{"compound": "wurtzite AlN", "system": "Co replacing Al (Co(Al)), charge 0, spin 2, about Cs symmetry, nucleus: Al with 4 N at 1.88 to 1.90 Å, 3.13 Å from the atom with the most spin, mean of 2 alike", "method": "PBEsol on HSE06 geometries", "remark": "not a gapped ground state in this method; the isotropic part lacks core polarization", "²⁷Al isotropic hyperfine coupling constant [MHz]": 2.61, "axial part b of the aluminum-27 hyperfine interaction (A∥ = A_iso + 2b) [MHz]": 0.72}